First-principles data

Task: estimate the HSE06 result for La2Cu4P3 (lanthanum copper phosphide) (I-4m2, #119).
Answer: density of states within about 0.2 eV of the Fermi level 0.334 states/eV per atom

Task: estimate the PBEsol result for Ti6CSe2 (C2/m, #12) (biaxially strained by -3.6% in the (001) plane).
Answer: density of states within about 0.2 eV of the Fermi level 0.631 states/eV per atom, energy relative to the unstrained cell 31.13 meV/atom and mean in-plane stress, positive in tension -10.10 GPa

Task: estimate the PET-OMat-S (machine-learned potential) result for Pb5S2Se2Te (C2/m, #12).
Answer: formation energy -0.5 eV/atom

Task: estimate the PBEsol result for CsTlCu2Br4 (cesium thallium copper bromide) (I222, #23).
Answer: volume 33 Å³/atom